First-principles data

Task: estimate the HSE06 hybrid DFT result for iron incorporated on the aluminum sublattice in sapphire (aluminum oxide) (charge -1, spin 2, about C1 symmetry, nucleus: Al with 6 O at 1.86 to 1.99 Å, 3.44 Å from the atom with the most spin) (remark: the isotropic part lacks core polarization).
Answer: aluminum-27 A-tensor principal value closest to zero 1.02 MHz, aluminum-27 A-tensor principal value ranked second by magnitude 1.16 MHz and ²⁷Al principal hyperfine constant Aii (largest in magnitude) 2.76 MHz